crystal  space group  case  theory  remark  result  experiment
cinnabar (mercury(II) sulfide)  P3221  Ga incorporated on the Hg sublattice (Ga(Hg)), 1 in 12  r²SCAN+D3(BJ)  -  calculated widest gap in the density of states around EF 0.358 eV; calculated E_LUMO − E_HOMO 0.000 eV  undoped HgS (α, P3121): band gap = 2.03 eV (direct)
orthorhombic ordered PbSe0.75Te0.25  Cmmm  -  HSE  -  calculated widest gap in the density of states around EF 0.688 eV; calculated E_LUMO − E_HOMO 0.688 eV  -
W2Mo4C5Si  P3m1  neutral W-on-Mo antisite (site 4 of 4), 48-atom cell, from the pure elements  MACE-MPA-0 (machine-learned potential)  -  formation energy -0.01 eV  -
ivsite (HNa3O8S2)  -  P incorporated on the O sublattice (P(O)) (site 2 of 8), 1 in 32  DD-RSH-CAM  -  calculated widest gap in the density of states around EF 6.088 eV; calculated E_LUMO − E_HOMO 6.088 eV; total spin magnetic moment of the cell 1 μB; largest on-site spin moment 0.422 μB  -
hexagonal In2Se (diindium selenide)  P63/mmc  -  r²SCAN+SOC  -  ΔEf -0.37 eV/atom  -
Ge2O3  -  neutral Ge monovacancy (V(Ge)) (3-fold site) in a sheet, 30-atom cell  optB88-vdW  -  calculated widest gap in the density of states around EF 3.145 eV; calculated E_LUMO − E_HOMO 3.145 eV  -
orthorhombic Ga5Ti3  Pmmm  neutral Ga-on-Ti antisite (Ga(Ti)) (next to 10 Ga and 2 Ti), 32-atom cell, Ga-rich  r²SCAN  -  formation energy 0.93 eV  -
monoclinic Ag3Mg2Pt  P2/m  -  AM05  -  electronic density of states near the Fermi level (within about 0.4 eV) 0.300 states/eV per atom  -
Ti2MoAl3  Cmmm  (100) surface, 8.1 Å film  PET-OMat-S (machine-learned potential)  -  E_surf 1.60 J/m2  -
(010) monoclinic Al2In3PSb4 surface  Cm  4.4 Å film  DFT-LDA  -  electron affinity χ 3.74 eV  -
rhombohedral CoCu3MgY  R3m  -  SevenNet-l3i5 (machine-learned potential)  -  ΔEf -0.20 eV/atom  -
rhombohedral La3Mn2O14Sb3  R-3m  -  HSE  -  calculated widest gap in the density of states around EF 2.535 eV; calculated E_LUMO − E_HOMO 2.535 eV; largest on-site spin moment 4.462 μB  -
S3SeTaW  -  Cl incorporated on the S sublattice (Cl(S)) (site 1 of 3) in a sheet, 1 in 18  GGA-PBEsol  -  substitution energy -0.22 eV  -
Pd6SnBi2  Cm  Al substituting for Sn, 1 in 4  r²SCAN  -  cell parameter a 5.704 Å; b-axis length 5.704 Å; unit-cell parameter c 10.97 Å; mean distance between the dopant and its 12 nearest neighbours 2.774 Å; per-atom volume change ΔV/V0 -0.894 %  -
rhombohedral CoFeNiPt  R3m  -  r²SCAN  -  electronic density of states near the Fermi level (within about 0.2 eV) 1.102 states/eV per atom; mean Fermi velocity ⟨vF⟩ 2.865 10⁵ m/s; spin polarisation near the Fermi level -73.09 %; largest on-site spin moment 3.077 μB  -
(10-10) hexagonal AlPtU surface  P-62m  17.8 Å film  r²SCAN  doubtful: it includes the strain energy of another functional's geometry  E_surf 1.55 J/m2  -
cubic Cr (elemental chromium)  Pm-3n  (001) facet, 8.4 Å film  DFT-LDA  -  electronic density of states near the Fermi level (within about 0.2 eV) 1.373 states/eV per atom  -
tetragonal NaO4PrTi  P4/nmm  -  GGA-PBEsol  -  calculated VBM–CBM gap 0.00 eV  -
(110) tetragonal CuMoZr2 surface  P4/mmm  4.7 Å film  r²SCAN  -  E_surf 1.80 J/m2  -
monoclinic As2BiSbY4  P2/m  -  GGA-PBEsol  -  volume 26.5 Å³/atom  -
monoclinic AuSbSn4  C2/c  -  GGA-PBEsol  -  volume 25.6 Å³/atom  -
monoclinic Ga3In3P2Sb4  Cm  -  HSE12  -  electronic density of states near the Fermi level (within about 0.4 eV) 0.033 states/eV per atom  -
Y4ScCu5  P4/mmm  (110) surface, 7.2 Å film  GGA-PBEsol  -  workfunction 3.29 eV  -
(11-20) trigonal BGa3N3P surface  P3m1  6.4 Å film  r²SCAN  -  E_surf 1.49 J/m2  -